Computed values

GaSb, (110)-plane biaxial strain: +3% / hybrid DFT (HSE06) / atomic volume 30.3 A^3/atom
B2Ga2InN5 (space group R3m), 1.5 GPa / hybrid DFT (HSE06) / atomic volume 9.8 A^3/atom
NiAs-type MgSe (space group P6_3/mmc), (0001)-plane biaxial strain: -1.5% / r2SCAN+D3(BJ) / atomic volume 19.6 A^3/atom
GaIn2P3 (space group P3m1) / DFT (r2SCAN) / atomic volume 23.9 A^3/atom
AsBiLa3Sb (space group C2/c), 1.5 GPa / DFT-LDA / atomic volume 31.1 A^3/atom
ordered In0.25Ga0.75P0.75Sb0.25 (space group R3m), (0001)-plane biaxial strain: +1% / DFT (r2SCAN) / atomic volume 24.0 A^3/atom
ordered Ta0.5Nb0.5Co5 (space group C2/m) / r2SCAN+rVV10 / atomic volume 11.6 A^3/atom
ordered Ga0.25In0.75As0.75Sb0.25 (space group P3m1) / hybrid DFT (HSE06) / atomic volume 28.7 A^3/atom